Crystal & Space group & Method & Enthalpy of formation [eV per atom] & observed \\
\hline
KZr5O2N4 & R-3m & r2SCAN & -2.20 & - \\
cubic Bi1 O3 Rb3 & P213 & r2SCAN & -1.47 & - \\
rhombohedral Ca1 O12 S3 Sn1 & R3 & r2SCANh & -1.81 & - \\
tetragonal Al1 Cu1 P4 & P41 & r2SCAN & -0.34 & - \\
monoclinic Ge2 Mn3 O10 & C2/m & r2SCAN & -1.88 & - \\
trigonal O3 Sb2 & P-3m1 & r2SCAN+rVV10 & -1.40 & Sb4O6 (phase not stated): formation enthalpy = -1441 kJ/mol (298.15 K) \\
orthorhombic Ba1 Fe1 O4 & Pnma & HSE06 & -1.56 & - \\
orthorhombic Ni1 Tl1 Y1 & Pmma & r2SCAN & -0.38 & - \\
trigonal Ag1 Cu2 K1 Na2 P2 & P-3m1 & r2SCAN & -0.41 & - \\
Ni4Pt & I4/m & r2SCAN & -0.07 & - \\
trigonal Ag1 Te6 Ti3 & P-31m & r2SCAN & -0.71 & - \\
monoclinic Be1 Cs1 H5 Si1 & C2/m & r2SCANh & -0.20 & - \\
tetragonal Al3 Bi1 Ti5 & I4/mmm & r2SCAN & -0.36 & - \\
LiAgMgGaAlS5 & P21 & HSE06 & -1.13 & - \\
monoclinic Co1 Ni3 Si4 & Pm & r2SCAN & -0.47 & - \\
orthorhombic C3 Ca3 Eu2 P2 & Pnma & r2SCAN & -0.78 & - \\